Calculated properties

Compound	Symmetry	System	Method	Remark	Orbital MR (B ⊥ I, Bλ = 100 T nm, three-axis average) [%]	Orbital MR (B ⊥ I, Bλ = 1000 T nm, three-axis average) [%]	Longitudinal orbital MR (three-axis average, field × mean free path = 100 T nm) [%]	Longitudinal orbital MR (three-axis average, field × mean free path = 1000 T nm) [%]
CaCuSn	Imm2	relaxed using the r2SCAN functional, a the shortest axis and b the longest	HSE06 + Boltzmann transport with a constant mean free path	not checked against measurements	3.0	91	1.3	26
YMg2Cu9	P6_3/mmc	r2SCAN-relaxed structure	PBEsol + Boltzmann transport with a constant mean free path	not checked against measurements	11	180	5.1	55